Calculated properties

When Ru5Rh (space group Pmm2) (+2% biaxial strain in the (001) plane) is calculated with r2SCAN+SOC, the average DOS within approximately ±0.4 eV of the Fermi level is 0.941 states/eV per atom.

We ran r²SCAN on Co$_{3}$S$_{4}$ (cobalt(II,III) sulfide) (space group Fd$\bar{3}$m) and found that its average DOS within approximately ±0.4 eV of the Fermi level is 0.652 states/eV per atom.

We ran rev-vdW-DF2 on Al4B2N3As3 (space group P3m1) and found that its average DOS within approximately ±0.4 eV of the Fermi level is 0.184 states/eV per atom.

We ran rev-vdW-DF2 on AlB5N5P (space group P3m1) and found that its average DOS within approximately ±0.4 eV of the Fermi level is 0.278 states/eV per atom.

When Mo$_{2}$NbTaS$_{8}$ (space group Pm) (-3.6% uniaxial strain along [010], other dimensions held) is calculated with rVV10, the average DOS within approximately ±0.4 eV of the Fermi level is 0.524 states/eV per atom, the elastic strain energy is 16.56 meV atom⁻¹ and the applied uniaxial stress (σ > 0 for tension) is -7.877 GPa.

We ran rev-vdW-DF2 on W$_{3}$NbTe$_{8}$ (space group Pmm2) and found that its average DOS within approximately ±0.4 eV of the Fermi level is 0.392 states/eV per atom.

We ran vdW-DF on Hf$_{2}$S$_{2}$SeTe (space group Pm) and found that its average DOS within approximately ±0.4 eV of the Fermi level is 0.299 states/eV per atom.

When Al$_{3}$B$_{3}$N$_{4}$Sb$_{2}$ (space group Amm2) is calculated with PBE+D3(BJ) (remark: doubtful), the average DOS within approximately ±0.4 eV of the Fermi level is 0.224 states/eV per atom.